We ran DFT-HSE06 on Ag substituting for In (AgIn) in bixbyite In2O3 (charge +1, spin 1/2, on the In site with 6 O at a mean 2.18 Å, about Ci symmetry, nucleus: In with 6 O at 2.13 to 2.22 Å, 3.87 Å from the atom with the most spin, mean of 2 alike) (remark: the sign means little, as η is near 1) and found that its ¹¹⁵In nuclear quadrupole coupling constant is -107 MHz and its η is 0.93.